First-principles data

Within DFT-r2SCAN, orthorhombic RuIr₃O₈ (space group #71) is found to have a rms displacement at 298 K (O, a) of 0.055 Å, a rms displacement at 298 K (O, b) of 0.067 Å and a rms displacement at 298 K (O, c) of 0.065 Å.
tetragonal Sr₂MgOsO₆ (space group #87) was studied in DFT-r2SCAN, where its rms displacement at 298 K (Sr, c) equals 0.088 Å, its rms displacement at 298 K (Sr, perpendicular to c) equals 0.088 Å, its rms displacement at 298 K (Mg, c) equals 0.066 Å, its rms displacement at 298 K (Mg, perpendicular to c) equals 0.066 Å, its rms displacement at 298 K (Os, c) equals 0.054 Å and its rms displacement at 298 K (Os, perpendicular to c) equals 0.054 Å.
monoclinic GdRuO₄ (space group #15) was studied in DFT-r2SCAN, where its rms displacement at 298 K (O, a) equals 0.077 Å, its rms displacement at 298 K (O, b) equals 0.077 Å and its rms displacement at 298 K (O, c) equals 0.078 Å.
monoclinic calcium yttrium oxoborate (space group #8) was studied in DFT-r2SCAN, where its rms displacement at 298 K (Ca, a) equals 0.086 Å, its rms displacement at 298 K (Ca, b) equals 0.104 Å, its rms displacement at 298 K (Ca, c) equals 0.083 Å, its rms displacement at 298 K (Y, a) equals 0.070 Å, its rms displacement at 298 K (Y, b) equals 0.094 Å and its rms displacement at 298 K (Y, c) equals 0.065 Å.
Within r2SCAN+U, monoclinic MgV₂O₄ (space group #8) is found to have a rms displacement at 298 K (O, a) of 0.074 Å, a rms displacement at 298 K (O, b) of 0.073 Å and a rms displacement at 298 K (O, c) of 0.071 Å.
orthorhombic SrScAsH₂ (space group #63) was studied in DFT-r2SCAN, where its rms displacement at 298 K (As, a) equals 0.069 Å, its rms displacement at 298 K (As, b) equals 0.097 Å, its rms displacement at 298 K (As, c) equals 0.077 Å, its rms displacement at 298 K (H, a) equals 0.156 Å, its rms displacement at 298 K (H, b) equals 0.140 Å and its rms displacement at 298 K (H, c) equals 0.156 Å.
Within DFT-r2SCAN, tetragonal Al₂CS (space group #122) is found to have a rms displacement at 298 K (Al, c) of 0.073 Å, a rms displacement at 298 K (Al, perpendicular to c) of 0.071 Å, a rms displacement at 298 K (C, c) of 0.068 Å, a rms displacement at 298 K (C, perpendicular to c) of 0.071 Å, a rms displacement at 298 K (S, c) of 0.074 Å and a rms displacement at 298 K (S, perpendicular to c) of 0.068 Å.
monoclinic BiAlCl₆ (space group #14) was studied in r2SCAN+rVV10, where its rms displacement at 298 K (Bi, a) equals 0.137 Å, its rms displacement at 298 K (Bi, b) equals 0.146 Å, its rms displacement at 298 K (Bi, c) equals 0.170 Å, its rms displacement at 298 K (Al, a) equals 0.156 Å, its rms displacement at 298 K (Al, b) equals 0.138 Å and its rms displacement at 298 K (Al, c) equals 0.173 Å.
monoclinic FeAsP (space group #14) was studied in DFT-r2SCAN, where its rms displacement at 298 K (P, a) equals 0.062 Å, its rms displacement at 298 K (P, b) equals 0.058 Å and its rms displacement at 298 K (P, c) equals 0.057 Å.
GaAlO3 (space group Pna21) was studied in DFT-r2SCAN, where its rms displacement at 298 K (O, a) equals 0.066 Å, its rms displacement at 298 K (O, b) equals 0.071 Å and its rms displacement at 298 K (O, c) equals 0.072 Å.
monoclinic TmCuW₂O₈ (space group #13) was studied in DFT-r2SCAN, where its rms displacement at 298 K (W, a) equals 0.067 Å, its rms displacement at 298 K (W, b) equals 0.077 Å, its rms displacement at 298 K (W, c) equals 0.073 Å, its rms displacement at 298 K (O, a) equals 0.092 Å, its rms displacement at 298 K (O, b) equals 0.101 Å and its rms displacement at 298 K (O, c) equals 0.093 Å.
Within DFT-r2SCAN, orthorhombic Sc₃CuO (space group #63) is found to have a rms displacement at 298 K (Sc, a) of 0.075 Å, a rms displacement at 298 K (Sc, b) of 0.081 Å, a rms displacement at 298 K (Sc, c) of 0.078 Å, a rms displacement at 298 K (Cu, a) of 0.106 Å, a rms displacement at 298 K (Cu, b) of 0.085 Å and a rms displacement at 298 K (Cu, c) of 0.093 Å.
rhombohedral manganese hexafluorozirconate (space group #148) was studied in r2SCAN+U, where its rms displacement at 298 K (Mn, c) equals 0.098 Å, its rms displacement at 298 K (Mn, perpendicular to c) equals 0.104 Å, its rms displacement at 298 K (Zr, c) equals 0.092 Å, its rms displacement at 298 K (Zr, perpendicular to c) equals 0.098 Å, its rms displacement at 298 K (F, c) equals 0.160 Å and its rms displacement at 298 K (F, perpendicular to c) equals 0.155 Å.
orthorhombic CsBe₄(BO₃)₃ (space group #62) was studied in DFT-r2SCAN, where its rms displacement at 298 K (Cs, a) equals 0.117 Å, its rms displacement at 298 K (Cs, b) equals 0.129 Å, its rms displacement at 298 K (Cs, c) equals 0.109 Å, its rms displacement at 298 K (Be, a) equals 0.073 Å, its rms displacement at 298 K (Be, b) equals 0.072 Å and its rms displacement at 298 K (Be, c) equals 0.084 Å.
Within r2SCAN+U, monoclinic Zn₂Mn(PO₄)₂ (space group #14) is found to have a rms displacement at 298 K (Zn, a) of 0.099 Å, a rms displacement at 298 K (Zn, b) of 0.090 Å, a rms displacement at 298 K (Zn, c) of 0.096 Å, a rms displacement at 298 K (Mn, a) of 0.092 Å, a rms displacement at 298 K (Mn, b) of 0.084 Å and a rms displacement at 298 K (Mn, c) of 0.092 Å.
Within DFT-r2SCAN, monoclinic dysprosium sesquioxide (space group #12) is found to have a rms displacement at 298 K (Dy, a) of 0.072 Å, a rms displacement at 298 K (Dy, b) of 0.062 Å, a rms displacement at 298 K (Dy, c) of 0.069 Å, a rms displacement at 298 K (O, a) of 0.089 Å, a rms displacement at 298 K (O, b) of 0.077 Å and a rms displacement at 298 K (O, c) of 0.081 Å.
Ca2Cr3O8 (space group P-1) was studied in r2SCAN+U, where its rms displacement at 298 K (Ca, a) equals 0.081 Å, its rms displacement at 298 K (Ca, b) equals 0.079 Å, its rms displacement at 298 K (Ca, c) equals 0.078 Å, its rms displacement at 298 K (Cr, a) equals 0.061 Å, its rms displacement at 298 K (Cr, b) equals 0.066 Å and its rms displacement at 298 K (Cr, c) equals 0.068 Å.
Within DFT-r2SCAN, D019 MoRh₃ is found to have a rms displacement at 298 K (Mo, c) of 0.054 Å, a rms displacement at 298 K (Mo, perpendicular to c) of 0.054 Å, a rms displacement at 298 K (Rh, c) of 0.057 Å and a rms displacement at 298 K (Rh, perpendicular to c) of 0.055 Å.
La2CoPtO6 (space group P21/c) was studied in r2SCAN+U, where its rms displacement at 298 K (La, a) equals 0.077 Å, its rms displacement at 298 K (La, b) equals 0.077 Å, its rms displacement at 298 K (La, c) equals 0.074 Å, its rms displacement at 298 K (Co, a) equals 0.071 Å, its rms displacement at 298 K (Co, b) equals 0.072 Å and its rms displacement at 298 K (Co, c) equals 0.068 Å.
monoclinic copper germanium selenide (space group #9) was studied in DFT-r2SCAN, where its rms displacement at 298 K (Se, a) equals 0.100 Å, its rms displacement at 298 K (Se, b) equals 0.100 Å and its rms displacement at 298 K (Se, c) equals 0.106 Å.
Within DFT-r2SCAN, tetragonal CaPd₂P₂ (space group #139) is found to have a rms displacement at 298 K (Ca, c) of 0.086 Å, a rms displacement at 298 K (Ca, perpendicular to c) of 0.093 Å, a rms displacement at 298 K (Pd, c) of 0.103 Å, a rms displacement at 298 K (Pd, perpendicular to c) of 0.101 Å, a rms displacement at 298 K (P, c) of 0.076 Å and a rms displacement at 298 K (P, perpendicular to c) of 0.084 Å.
orthorhombic Mg₂ZnBi₂ (space group #72) was studied in r2SCAN+rVV10, where its rms displacement at 298 K (Bi, a) equals 0.138 Å, its rms displacement at 298 K (Bi, b) equals 0.119 Å and its rms displacement at 298 K (Bi, c) equals 0.128 Å.
Within DFT-r2SCAN, Na2Cd(SO4)2·4H2O (space group P21/c) is found to have a rms displacement at 298 K (Na, a) of 0.143 Å, a rms displacement at 298 K (Na, b) of 0.138 Å, a rms displacement at 298 K (Na, c) of 0.128 Å, a rms displacement at 298 K (Cd, a) of 0.122 Å, a rms displacement at 298 K (Cd, b) of 0.114 Å and a rms displacement at 298 K (Cd, c) of 0.111 Å.
tetragonal niobium monoarsenide (space group #109) was studied in DFT-r2SCAN, where its rms displacement at 298 K (Nb, c) equals 0.056 Å, its rms displacement at 298 K (Nb, perpendicular to c) equals 0.054 Å, its rms displacement at 298 K (As, c) equals 0.061 Å and its rms displacement at 298 K (As, perpendicular to c) equals 0.058 Å.